DFT results

An F atom (in C5H5F3O2; bonded to C; one of 3 alike) of reacted trifluoroacetylacetone (enol) (turned into C6H8F3O2 (with CH3 from the slab, on Si)) on α-cristobalite SiO2(101) with OSiMe3 and OH coverages of 2.4 and 2.4 nm⁻² (coverage 0.61 × 10¹⁴ cm⁻²) was studied in PBEsol ΔSCF on r2SCAN+rVV10 geometries (remark: its lab check passed, but had no case like this; one of several forms of this termination; other products may be lower), where its BE(F 1s) relative to E_vac of the surface prior to adsorption (single-line experimental calibration) equals 692.58 eV.

IrCl(CO)3* + B* → Ir(CO)3* + BCl* on Ir(111) predosed to 21.3 B per nm² (surface cell area 1.03 nm²) was studied in harmonic transition-state theory on rev-vdW-DF2 (remark: this method missed its lab check on clean surfaces' barriers; the surface itself rearranges; an adsorbed state may be short-lived; the search may have missed a lower arrangement of the layer; may be too fast, as any rise to the separated fragments isn't counted), where its log10 k_fwd (s⁻¹ per site, unit coverages) at 200 °C equals 3.9, its log10 k_fwd (s⁻¹ per site, unit coverages) at 300 °C equals 5.8 and its log10 k_fwd (s⁻¹ per site, unit coverages) at 400 °C equals 7.2.

the vapor-phase conversion of Al(CH3)2Cl and CF3 into Al(CH2)(CH3)Cl and CHF3 by an abstraction mechanism was studied in transition-state theory with Eckart tunneling on PW6B95-D3(BJ)//ωB97X-D3(BJ), where its log₁₀ of the rate coefficient in cm³ molecule⁻¹ s⁻¹ at 100 °C in the high-pressure limit equals -18.4, its log₁₀ of the rate coefficient in cm³ molecule⁻¹ s⁻¹ at 200 °C in the high-pressure limit equals -17.7, its log₁₀ of the rate coefficient in cm³ molecule⁻¹ s⁻¹ at 300 °C in the high-pressure limit equals -17.2 and its log₁₀ of the rate coefficient in cm³ molecule⁻¹ s⁻¹ at 400 °C in the high-pressure limit equals -16.8.

An In atom occupying a Ga lattice site adjacent to a Mn atom occupying a Ga lattice site (InGa–MnGa) in GaN (gallium nitride) (charge +1, spin 3/2, about C1 symmetry, nucleus: Ga with 4 N at 1.93 to 1.99 Å, 3.21 Å from the atom with the most spin) was studied in r2SCAN on HSE06 geometries (remark: the isotropic part lacks core polarization; in a test radical the isotropic part was over 25% off the all-electron value), where its ⁶⁹Ga isotropic hyperfine coupling equals 28.0 MHz and its ⁶⁹Ga anisotropic hyperfine parameter b (A∥ = a + 2b) equals 2.15 MHz.

the reaction (CH3)2NNH2* → N(CH3)2* + NH2* on Mo(110) precovered with 2.7 CH2CHCH2 per nm² (1.12 nm² cell) was studied in harmonic transition-state theory on RPBE//rev-vdW-DF2 (remark: the layer rearranges into a higher form than its reference, and a lower one may exist; any barrier to entering the layer is left out; may be too fast, as any rise to the separated fragments isn't counted), where its log10 of the reactive sticking coefficient at 300 °C, neglecting site blocking by the layer equals -10.6.

a single Ir interstitial in a-C:H with 36% H content (q = +1, average of the lowest-energy sites of the cells) was studied in r2SCAN (remark: the glass is a bond-switching model; charge or spin leaves the guest in some cells), where its Bader charge of Ir equals 0.43 e and its total magnetic moment equals 0.0 μ_B.

Within PBEsol on r2SCAN+rVV10 geometries, a short-circuited TiN(111)/ZrO2(001)/TiN(111) capacitor with a polar Pca2_1 film and Ti-terminated electrodes (8 cation planes thick, rock-salt TiN strained to fit the film, abrupt single-domain model, polarization counted from cubic fluorite, with 1/2 H added for each outermost cation at its top interface, polarized toward the top interface) (remark: not checked against measurements; includes any change in the interface's reconstruction) is found to have a H incorporation energy at the interface vs. the stoichiometric interface and H2 at 0 K (uncorrected) of -1.00 eV per H added.

Within RPBE//r2SCAN+rVV10, the etch step (*Si)3Si(CH3) + H2O(g) → (*Si)2Si(CH3)(OH) + *SiH (H2O breaking the Si-Si back bond) on H-covered Si(111) with one adatom bound to each topmost Si (1.15 nm² surface cell) (remark: r2SCAN+rVV10 missed its lab check on barriers) is found to have an activation energy from the adsorbed state of 2.40 eV, an ETS (relative to separated reactants) of 2.43 eV and a reverse barrier of 1.57 eV.

The reaction Al(CF3COO)2* + F* → Al vacancy + AlF(CF3COO)2(g) at a top Al atom (originally bonded to 6 F) on α-AlF3(01-12) at its sixfold site (1.92 nm² cell) was studied in ωB97M-V//r2SCAN+rVV10 (remark: not checked against measurements; a state may be metastable), where its etch product desorption energy equals 6.64 eV.

Within PBEsol, the band of the Mo-O stretch of O bonded to Mo (one mode per cell) at the reacting site after the step MoOCl4 → MoOCl3* + Cl* on Cu(111) with no preadsorbed species (cell area 0.9 nm²) (remark: the product may have lower forms) is found to have an average length of the bonds undergoing the stretching vibration of 1.670 angstrom.

A Zn atom (bonded to 4 O; 2.50 Å from the defect) at interstitial H (charge +1; as a hydroxyl; nearest metals Zn at 2.2 Å, Zn at 2.5 Å, In at 2.7 Å, In at 2.8 Å and Zn at 2.8 Å) in a-In-Zn-O (cation ratio In:Zn = 1:3) was studied in LAK on r2SCAN geometries (remark: such values missed their lab check; a learned potential made the glass), where its ⁶⁷Zn quadrupolar coupling constant C_Q equals 19.8 MHz.

Within r2SCAN with HSE06 band edges + a polaron self-interaction correction, a Pb atom occupying an Y lattice site (PbY) in rhombohedral YOF (best-case growth conditions for incorporation, μ_Pb = -1.39 eV and μ_Y = -8.27 eV with the elemental standard states as zero) (remark: not checked against measurements) is found to have a formation energy at the VBM for charge state 0 of 1.22 eV.

P on O's site in MgZnO2 [Pmc21] (an ordered alloy, on the 2a site with 2 Mg + 2 Zn neighbours at a mean 1.98 Å) was studied in DD-RSH-CAM, where its nearest-neighbour distance dNN of P (neighbour: O), charge +7 equals 1.52 angstrom, its off-center displacement of P (charge state +7) equals 1.72 angstrom, its nearest-neighbour distance dNN of P (neighbour: O), charge +5 equals 1.60 angstrom, its off-center displacement of P (charge state +5) equals 1.63 angstrom, its nearest-neighbour distance dNN of P (neighbour: O), charge +3 equals 1.64 angstrom and its off-center displacement of P (charge state +3) equals 1.51 angstrom.

Within r2SCAN + T-matrix and Boltzmann transport, Ni on Al's site in wurtzite AlN [P63mc] (charge -1, 2 unpaired electrons, no free-carrier scattering, 1e20 defects/cm³) (remark: this method missed its lab check on dopants that give free carriers; leaves out scattering by the defect's spin or reorientation) is found to have a mean phonon-defect scattering rate at 2 THz (mass perturbation only) of 0.18 ns⁻¹, a mean phonon-defect scattering rate at 3 THz (mass perturbation only) of 1.1 ns⁻¹, a mean phonon-defect scattering rate at 4 THz (mass perturbation only) of 4.7 ns⁻¹, a mean phonon-defect scattering rate at 6 THz (mass perturbation only) of 70 ns⁻¹, a mean phonon-defect scattering rate at 8 THz (mass perturbation only) of 55 ns⁻¹ and a mean phonon-defect scattering rate at 12 THz (mass perturbation only) of 44 ns⁻¹.

Within LAK with a full core hole on r2SCAN geometries, an O atom (neighbours Ga at 1.87 Å (which has 5 O), Ga at 1.95 Å (6 O), Ga at 1.98 Å (5 O), Ga at 2.34 Å (4 O); 3.74 Å from the defect) at an O vacancy (charge 0; the missing O was bonded to 3 Ga; nearest metals Ga at 1.5 Å, Ga at 1.6 Å, Ga at 2.2 Å, Ga at 3.1 Å and Zn at 3.5 Å) in a-Ga-Zn-O (cation ratio Ga:Zn = 5:1) (1 eV line broadening, absolute energy scale set by the measured peak of ZnO) (remark: such values missed their lab check; a learned potential made the glass) is found to have an onset energy of the oxygen K-edge NEXAFS spectrum at the 0.25 Mb level of 532.78 eV, an O K-edge XAS intensity-weighted average energy (IWAE, 528–548 eV) of 539.16 eV, an E_peak (O K-edge XAS, peak 1 of 3) of 534.7 eV, an O K-edge absorption peak energy (2nd of 3 peaks) of 539.5 eV and an O K-edge XAS peak energy E_peak (3rd of 3) of 545.8 eV.

Within RPBE, Hf [P6_3/mmc] ((0001)[1-100] shear loading, all other σij = 0) (remark: not checked against measurements) is found to have an engineering shear strain γm corresponding to the stress maximum of 14.8 %.